Simulation summary

K2NaN3H6 (space group P4_2/m); DFT (r2SCAN); K 3p electron count per atom (filled states): 6.0; centroid of the occupied K 3p PDOS (E_VBM = 0): -12.91 eV; N 2p electron count per atom (filled states): 4.5; centroid of the occupied N 2p PDOS (E_VBM = 0): -2.34 eV; H 1s electron count per atom (filled states): 0.4; centroid of the occupied H 1s PDOS (E_VBM = 0): -5.61 eV